First-principles data

Calculations on cubic zirconia in No. 225 with DFT-PBEsol yield an E − E(Pbcn) of -6.77 meV per atom. Calculations on CO2 in P42/mnm (started as P41212) with RPA@r2SCAN yield an E − E(Pbcn) of -12.16 meV per atom. With TPSS, we obtain for fluorite-type tin dioxide (remark: doubtful: it includes the strain energy of another functional's geometry) an E − E(Pbcn) of 188.3 meV per atom. With DFT-r2SCAN, we obtain for CSe<sub>2</sub> (carbon diselenide) in No. 164 (remark: doubtful: it includes the strain energy of another functional's geometry) an E − E(Pbcn) of 831.8 meV per atom. Calculations on fluorite TiO2 in Fm-3m with vdW-DF-C09 yield an E − E(Pbcn) of 220.9 meV per atom.